| compound | symmetry | case | method | remark | result |
|---|---|---|---|---|---|
| Lu6TeO12 | R-3 | on the lattice of Bi6TeO12 | DFT (PBEsol) | - | electron band mass 0.50 mₑ |
| alpha-BaCu2Se2 | - | (001) plane strained biaxially by +3% | HSE06 hybrid DFT | - | threshold energy for strong absorption (10 per micrometer) 2.812 eV; reflectance at 589 nm 25.45 %; refractive index n (λ = 589 nm) 3.019; 589 nm extinction coefficient 0.213; refractive index n (λ = 193 nm) 2.046; 193 nm extinction coefficient 1.414 |
| TiPt2S5Se | P3m1 | +2% biaxial strain in the (0001) plane, other dimensions held | rev-vdW-DF2 | doubtful: the gap is so narrow that the bands may be crossed or inverted | calculated direct band gap 0.183 eV |
| RbPbRhF6 | F-43m | P = 2 GPa | DFT-LDA | - | electron band mass 0.84 mₑ |
| ordered FrBr0.2Cl0.2I0.6 | P-1 | ordered P1 structure with 42% unlike-atom pairs | DFT (PBEsol) | - | electron band mass 0.31 mₑ |
| InAlO3 | R3c | (0001) plane strained biaxially by -0.5% | PET-MAD-S 1.6 (machine-learned potential) | - | E_strain 0.805 meV/atom; average in-plane stress (tensile positive) -2.519 GPa |
| TaSn2Pt2Te10 | C2/m | - | r²SCAN+D3(BJ) | - | density of states within about 0.4 eV of the Fermi energy 0.446 states/eV per atom |
| CuInC4N4 | P-43m | - | r2SCAN meta-GGA | - | electron band mass 2.11 mₑ |
| FeCo3Al2 | P4/mmm | uniaxially strained by +1% along [001], zero transverse strain | PBEsol+SOC | - | net magnetic moment μ 0.85 μB/atom |
| BaRu2AsP | I4mm | - | r2SCAN meta-GGA | - | volume per atom 20.7 Å3/atom |
| Sr3Mg2P4 | C2/m | +2% biaxial strain in the (100) plane, other dimensions held | r²SCAN0 | doubtful | calculated E_g 1.39 eV |
| SiH8 | I-4m2 | P = 2 GPa | vdW-DF-C09 | - | calculated E_g 6.09 eV |
| Ti3MoAl2 | P-3m1 | - | WC | - | calculated E_g 0.00 eV |
| Cs2NaVI6 | P-3m1 | - | DFT (PBEsol) | doubtful: the average over energy may be far from the value at the Fermi level itself, and can even change the other way | density of states within about 0.2 eV of the Fermi energy 0.704 states/eV per atom |
| Ba2ZnTeO6 | R-3m | - | DFT (PBEsol) | doubtful | directionally averaged hole effective mass (harmonic mean) 1.722 mₑ |
| Pt2Ni2AgRu3 | I4mm | - | MS0 | doubtful: it includes the strain energy of another functional's geometry | E_form 0.24 eV per atom |